DFT-PBEsol predicts that substitutional silver on the silicon site (AgSi) in chalcopyrite MgSiAs₂ (1 of 16 replaced) (remark: doubtful) has a total spin magnetic moment of the cell of 0.488 μ_B and a max. atomic spin moment ms of 0.037 μ_B.
DFT-HSE06 gives substitutional niobium on the molybdenum site (NbMo) in Sr₂MoAlO₆ in Fm-3m, No. 225 (1 of 4 replaced) a total spin magnetic moment of the cell of 3 μ_B and a max. atomic spin moment ms of 0.792 μ_B.
DFT-PBEsol predicts that Ga substituting for Zn in BeZn3Se4 in P-43m (1 in 12) has a total spin magnetic moment of the cell of 0.913 μ_B and a max. atomic spin moment ms of 0.216 μ_B.
mBEEF gives a neutral barium vacancy (VBa) (site 1 of 2) in Ba₂NH in R3m, No. 160 (supercell size: 28 atoms) a total spin magnetic moment of the cell of 2 μ_B and a max. atomic spin moment ms of 0.443 μ_B.
DFT (LDA) predicts that substitutional arsenic on the selenium site (AsSe) (9-fold site) in BaTiSe₃ in P3m1, No. 156 (doped with 16.7% arsenic) (remark: doubtful) has a total spin magnetic moment of the cell of 0.334 μ_B and a max. atomic spin moment ms of 0.050 μ_B.
DFT-PBEsol predicts that substitutional titanium on the tungsten site (TiW) in β-WO₃ in Pbcn, No. 60 (1 of 8 replaced) (remark: doubtful: the moment doesn't fit the electron count, so bands are partly filled on this k-mesh) has a total spin magnetic moment of the cell of 1.333 μ_B and a max. atomic spin moment ms of 0.190 μ_B.
DFT-r2SCAN gives substitutional cadmium on the gold site (CdAu) in RbKAuAs in Ama2, No. 40 (1 of 8 replaced) (remark: doubtful) a total spin magnetic moment of the cell of 0.250 μ_B and a max. atomic spin moment ms of 0.013 μ_B.
rMS-RPBEl gives Mo substituting for Sb in KB2SbO6 in R-3 (1 in 4) a total spin magnetic moment of the cell of 0.999 μ_B and a max. atomic spin moment ms of 0.827 μ_B.
DFT (LDA) predicts that Cd substituting for Tl in Tl2ZrBr6 in R-3 (1 in 8) has a total spin magnetic moment of the cell of 0.993 μ_B and a max. atomic spin moment ms of 0.424 μ_B.
DFT-HSE06 gives substitutional antimony on the sulfur site (SbS) (site 1 of 2) in UScS₃ in Cmcm, No. 63 (doped with 16.7% antimony) a total spin magnetic moment of the cell of 4.782 μ_B and a max. atomic spin moment ms of 2.288 μ_B.
DFT-r2SCAN gives substitutional vanadium on the tin site in Ruddlesden–Popper Ba₃Sn₂O₇ (1 of 4 replaced) a total spin magnetic moment of the cell of 1 μ_B and a max. atomic spin moment ms of 0.833 μ_B.
DFT (LDA) gives substitutional carbon on the nitrogen site (CN) (next to 1 Al and 3 Ga) in InGa₃Al₂N₆ in P31m, No. 157 (1 of 18 replaced) (remark: doubtful: the moment doesn't fit the electron count, so bands are partly filled on this k-mesh) a total spin magnetic moment of the cell of 0.857 μ_B and a max. atomic spin moment ms of 0.119 μ_B.
DFT-r2SCAN gives F substituting for O (next to 1 Cr) in CrIn2SbO8 in Cmmm (1 in 16) a total spin magnetic moment of the cell of 3 μ_B and a max. atomic spin moment ms of 1.650 μ_B.
MS0 gives Ge substituting for Li in ilmenite-type LiNbO3 in R-3 (1 in 8) a total spin magnetic moment of the cell of 1 μ_B and a max. atomic spin moment ms of 0.132 μ_B.
r²SCAN+D3(BJ) gives substitutional magnesium on the molybdenum site (MgMo) in monoclinic ZnMoO₄ (1 of 4 replaced) a total spin magnetic moment of the cell of 4 μ_B and a max. atomic spin moment ms of 0.886 μ_B.
DFT (LDA) gives a neutral I vacancy (5-fold site) in α-Cs2CdI4 in P21/m (28-atom cell) (remark: doubtful: the moment doesn't fit the electron count, so bands are partly filled on this k-mesh) a total spin magnetic moment of the cell of 0.750 μ_B and a max. atomic spin moment ms of 0.380 μ_B.
DD-r²SCANH gives substitutional copper on the magnesium site (CuMg) in MgAl₂O₄ spinel (doped with 25% copper) a total spin magnetic moment of the cell of 1 μ_B and a max. atomic spin moment ms of 0.877 μ_B.
DFT-PBEsol gives a neutral copper vacancy (VCu) in FeCuBi₂O₆ in R3, No. 146 (supercell size: 40 atoms) (remark: not the ground state) a total spin magnetic moment of the cell of 11 μ_B and a max. atomic spin moment ms of 2.210 μ_B.
DFT-PBEsol gives a neutral nickel-on-aluminum antisite defect (NiAl) (6-fold site) in NiAl₂O₄ in Imma, No. 74 (supercell size: 28 atoms) a total spin magnetic moment of the cell of 9 μ_B and a max. atomic spin moment ms of 1.387 μ_B.
DFT-PBEsol gives neutral copper at an interstitial site (Cuᵢ) in MnAt₂ in C2/m, No. 12 (supercell size: 36 atoms) (remark: doubtful) a total spin magnetic moment of the cell of 0.004 μ_B and a max. atomic spin moment ms of 4.714 μ_B.
PBEsol+SOC gives substitutional aluminum on the iron site (AlFe) in Sc₂FePt in Fm-3m, No. 225 (1 of 8 replaced) (remark: doubtful) a total spin magnetic moment of the cell of 2.133 μ_B.
DFT (LDA) predicts that a neutral rubidium vacancy (VRb) (6-fold site) in Rb₄IrO₄ in C2/m, No. 12 (supercell size: 36 atoms) has a total spin magnetic moment of the cell of 11 μ_B and a max. atomic spin moment ms of 1.462 μ_B.
DFT-PBEsol gives a neutral Mn-on-Ti antisite in Ba3Ti2MnO9 in P-3m1 (45-atom cell) a total spin magnetic moment of the cell of 12 μ_B and a max. atomic spin moment ms of 2.399 μ_B.
TPSS predicts that substitutional tungsten on the arsenic site (WAs) (3-fold site) in As₂Se₃ in C2/m, No. 12 (1 of 12 replaced) has a total spin magnetic moment of the cell of 3 μ_B and a max. atomic spin moment ms of 1.667 μ_B.